First-principles data

Within r²SCAN, CsRb5Au2Br4 (C2/m) is found to have an a of 8.560 Å, a lattice parameter b of 14.91 Å, a unit-cell parameter c of 8.557 Å, a crystal density of 4.106 g cm⁻³, an average nearest-neighbor distance ⟨d_NN⟩ of 3.445 Å and a conventional unit-cell parameter β of 109.4 degrees.